isolated neutral Sb–Ir diatomic system, lowest electronic state found, head-on collision, by centre-of-mass energy by scalar-relativistic Hartree-Fock (remark: not checked against measurements; lacks spin-orbit coupling, which matters here) => minimum approach distance at an energy of 1 eV 2.168 angstrom, minimum approach distance at an energy of 3 eV 2.018 angstrom, minimum approach distance at an energy of 10 eV 1.792 angstrom, minimum approach distance at an energy of 30 eV 1.552 angstrom, minimum approach distance at an energy of 100 eV 1.272 angstrom, minimum approach distance at an energy of 300 eV 1.014 angstrom
an isolated pair of neutral O and Zr atoms, lowest electronic state found, head-on collision, by centre-of-mass energy by scalar-relativistic Hartree-Fock (remark: not checked against measurements) => minimum approach distance at an energy of 1 eV 1.353 angstrom, minimum approach distance at an energy of 3 eV 1.307 angstrom, minimum approach distance at an energy of 10 eV 1.198 angstrom, minimum approach distance at an energy of 30 eV 1.041 angstrom, minimum approach distance at an energy of 100 eV 0.839 angstrom, minimum approach distance at an energy of 300 eV 0.646 angstrom
isolated neutral Ru–Pd diatomic system, lowest electronic state found, head-on collision, by centre-of-mass energy by scalar-relativistic ωB97M-V (remark: not checked against measurements) => minimum approach distance at an energy of 1000 eV 0.693 angstrom, minimum approach distance at an energy of 3000 eV 0.4945 angstrom
isolated neutral Br–Lu diatomic system, lowest electronic state found, head-on collision, by centre-of-mass energy by scalar-relativistic PBE0 (remark: not checked against measurements) => minimum approach distance at an energy of 1 eV 1.868 angstrom, minimum approach distance at an energy of 3 eV 1.806 angstrom, minimum approach distance at an energy of 10 eV 1.658 angstrom, minimum approach distance at an energy of 30 eV 1.444 angstrom, minimum approach distance at an energy of 100 eV 1.159 angstrom, minimum approach distance at an energy of 300 eV 0.911 angstrom
isolated neutral Ca–Mn diatomic system, lowest electronic state found, head-on collision, by centre-of-mass energy by scalar-relativistic PBE0 (remark: not checked against measurements) => minimum approach distance at an energy of 1 eV 2.352 angstrom, minimum approach distance at an energy of 3 eV 1.797 angstrom, minimum approach distance at an energy of 10 eV 1.434 angstrom, minimum approach distance at an energy of 30 eV 1.177 angstrom, minimum approach distance at an energy of 100 eV 0.909 angstrom, minimum approach distance at an energy of 300 eV 0.694 angstrom
isolated neutral Na–Pb diatomic system, lowest electronic state found, head-on collision, by centre-of-mass energy by scalar-relativistic Hartree-Fock (remark: not checked against measurements) => minimum approach distance at an energy of 300 eV 0.794 angstrom, minimum approach distance at an energy of 1000 eV 0.554 angstrom, minimum approach distance at an energy of 3000 eV 0.3812 angstrom
an isolated pair of neutral Br and Pb atoms, lowest electronic state found, head-on collision, by centre-of-mass energy by scalar-relativistic r²SCAN (remark: not checked against measurements) => minimum approach distance at an energy of 300 eV 0.964 angstrom, minimum approach distance at an energy of 1000 eV 0.715 angstrom, minimum approach distance at an energy of 3000 eV 0.520 angstrom
isolated neutral H–Ar diatomic system, lowest electronic state found, head-on collision, by centre-of-mass energy by scalar-relativistic CCSD(T) (remark: not checked against measurements) => minimum approach distance at an energy of 1000 eV 0.1261 angstrom, minimum approach distance at an energy of 3000 eV 0.0591 angstrom